Computed values

Calculations on an O atom (neighbours Zn at 2.08 Å (which has 4 O), In at 2.16 Å (5 O), In at 2.17 Å (3 O), In at 2.28 Å (6 O); 3.81 Å from the defect) at an O vacancy holding one H (charge -1; as H on metal; the missing O was bonded to 2 In, 1 Ga and 1 Zn; nearest metals Zn at 1.8 Å, Ga at 1.9 Å, In at 2.0 Å, In at 2.6 Å and In at 3.8 Å) in low-density non-crystalline InGaZnO$_{4}$ (mass density 5.24 g/cm³) with HSE06 on r²SCAN geometries (remark: such values missed their lab check; a learned potential made the glass; it may ionize in a larger cell; metals trap two of the electrons, and in HSE06 such forms are almost never as stable as charge +1) yield a ¹⁷O QCC (C_Q) of -2.69 MHz and an EFG asymmetry parameter η of 0.88.